DFT results

Calculations on CaF$_{6}$RhTl (Imma) with r²SCAN yield an electron m* (∥ a) of 0.81 m_e and an electron effective mass along the c axis of 40 m_e.
Calculations on GeKNdS$_{4}$ (P2$_{1}$) with r2SCAN+rVV10 yield a m$_{e}$* along b of 0.60 m_e, a m$_{e}$* (2° from [100]) of 1.4 m_e and a m$_{e}$* (2° from c*) of 16 m_e.
Calculations on BrDyMoO$_{4}$ (P$\bar{1}$) with r²SCAN yield an electron effective mass along an axis tilted 6 degrees from [1$\bar{1}$1] of 1.5 m_e, an electron effective mass along an axis tilted 16 degrees from [110] of 2.0 m_e and an electron effective mass along an axis tilted 18 degrees from [1$\bar{1}$$\bar{1}$] of 2.1 m_e.
With r²SCAN, we obtain for CrKP$_{2}$S$_{7}$ (C2) a m$_{e}$* along b of 1.5 m_e and a m$_{e}$* (4° from c*) of 16 m_e.
Calculations on ordered ZnSiAs$_{0.5}$P$_{1.5}$ (C2) with r²SCAN yield an effective mass of electrons at an angle of 7° to the crystallographic c axis of 0.31 m_e, a m$_{e}$* along b of 0.44 m_e and an effective mass of conduction electrons along a direction inclined 7° to the reciprocal lattice vector a* of 0.45 m_e.
With r²SCAN, we obtain for Al$_{2}$O$_{12}$Se$_{3}$ (R$\bar{3}$) a m$_{e}$* (∥ ab) of 0.62 m_e and an electron effective mass along the c axis of 0.66 m_e.
Calculations on La5Rh2O12 (C2/m) with r²SCAN yield a m$_{e}$* (4° from [100]) of 19 m_e and a m$_{e}$* along b of 41 m_e.
Calculations on CuNaNpTe$_{3}$ (Cmcm) with r2SCAN+rVV10 yield an electron m* (∥ a) of 2.1 m_e, a m$_{e}$* along b of 5.6 m_e and an electron effective mass along the c axis of 5.7 m_e.
With r2SCAN+U, we obtain for CoFeO$_{12}$Ta$_{4}$ (Cmmm) an electron effective mass along the c axis of 1.1 m_e, a m$_{e}$* along b of 2.5 m_e and an electron m* (∥ a) of 6.9 m_e.
With r2SCAN+U, we obtain for K3NiPd3O8 (C2/m) a m$_{e}$* along b of 1.7 m_e, an effective mass of electrons at an angle of 8° to the crystallographic c axis of 2.8 m_e and an effective mass of conduction electrons along a direction inclined 8° to the reciprocal lattice vector a* of 13 m_e.
Calculations on Cl$_{8}$CrRb$_{3}$Tl$_{3}$ (C2/m) with r2SCAN+U+rVV10 yield a m$_{e}$* along b of 1.7 m_e and an electron effective mass along the c axis of 5.8 m_e.
Calculations on AgBr$_{6}$CsMo (C2) with r2SCAN+U+rVV10 yield a m$_{e}$* along b of 2.5 m_e.
Calculations on Br$_{9}$K$_{3}$Mo$_{2}$ (P6$_{3}$/m) with r2SCAN+U+rVV10 yield a m$_{e}$* (∥ ab) of 2.0 m_e and an electron effective mass along the c axis of 8.6 m_e.
Calculations on bassanite (Ca$_{2}$(SO$_{4}$)$_{2}$·H$_{2}$O) (C2) with r²SCAN yield an effective mass of electrons at an angle of 9° to the crystallographic c axis of 0.60 m_e and an electron mass transverse to that direction of 0.58 m_e.
With r2SCAN+rVV10, we obtain for C$_{4}$H$_{12}$O$_{3}$Si (P2$_{1}$/c) a m$_{e}$* (2° from [100]) of 0.60 m_e, a m$_{e}$* (2° from c*) of 1.5 m_e and a m$_{e}$* along b of 2.1 m_e.
With r2SCAN+rVV10, we obtain for C$_{14}$H$_{20}$N$_{2}$O$_{2}$ (P2$_{1}$/c) an electron effective mass m* parallel to the reciprocal axis a* of 3.2 m_e, an electron effective mass along the c axis of 21 m_e and a m$_{e}$* along b of 29 m_e.
With r2SCAN+rVV10, we obtain for Br$_{6}$InK$_{2}$Rb$_{3}$ (C2/m) a m$_{e}$* along b of 0.38 m_e, an electron effective mass along the c axis of 0.69 m_e and an electron effective mass m* parallel to the reciprocal axis a* of 34 m_e.
With r²SCAN, we obtain for AuF$_{6}$Mg (R$\bar{3}$) a m$_{e}$* (∥ ab) of 16 m_e and an electron effective mass along the c axis of 6.2 m_e.
With r²SCAN, we obtain for Cs$_{2}$O$_{8}$PbS$_{2}$ (R$\bar{3}$m) a m$_{e}$* (∥ ab) of 1.0 m_e and an electron effective mass along the c axis of 3.2 m_e.
With r2SCAN+U, we obtain for Co$_{2}$LaO$_{6}$Y (Pmc2$_{1}$) an electron m* (∥ a) of 1.1 m_e, a m$_{e}$* along b of 1.1 m_e and an electron effective mass along the c axis of 1.2 m_e.
With r²SCAN, we obtain for OSi$_{2}$Sr$_{6}$ (P2$_{1}$/c) a m$_{e}$* (3° from [100]) of 0.77 m_e, a m$_{e}$* along b of 1.1 m_e and a m$_{e}$* (3° from c*) of 3.1 m_e.
Calculations on Cl$_{6}$CuNa$_{2}$Rh (R3) with r²SCAN yield a m$_{e}$* (∥ ab) of 1.6 m_e and an electron effective mass along the c axis of 1.0 m_e.
With r2SCAN+rVV10, we obtain for C$_{18}$H$_{48}$GeSi$_{3}$Sn (R3) a m$_{e}$* (∥ ab) of 0.86 m_e and an electron effective mass along the c axis of 1.2 m_e.
With r²SCAN, we obtain for HoK$_{3}$Nd$_{2}$O$_{6}$ (C2/m) an electron effective mass along an axis tilted 6 degrees from [101] of 0.68 m_e, a m$_{e}$* along b of 0.72 m_e and an electron effective mass along an axis tilted 9 degrees from [10$\bar{1}$] of 0.76 m_e.